formula  space group  system  functional  calculated Eg [eV]  lab value
HfO2  P42/nmc  at 4 GPa  GW (G0W0 from PBE)  6.32  HfO2 (phase not stated): band gap = 6.0 eV (gate oxide)
trigonal Al3P2As  P3m1  -  PBE0  2.77  -
Sr2ScTaO6  P4/mmm  +3.6% shear strain between [110] and [001]  PBEsol  1.34  -
cubic barium tin oxide  -  -  LDA  0.20  band gap = 2.99 eV (cubic perovskite, single crystal, 297 K, indirect, optical transmission)